First-principles data

Q: What does r²SCAN+rVV10 give for the reaction Ta(NMe2)5 → Ta(NMe2)4* + NMe2* (dissociative adsorption) on Cu(111) surface, no adsorbates or surface termination groups (0.88 nm² cell) (remark: crowded by its periodic images)?
A: The QTAIM (Bader) charge of the reacting Cu atom at the transition state is 0.08 e, the QTAIM (Bader) charge of the reacting Ta atom at the transition state is 2.44 e and the QTAIM (Bader) charge of the reacting N atom at the transition state is -1.14 e.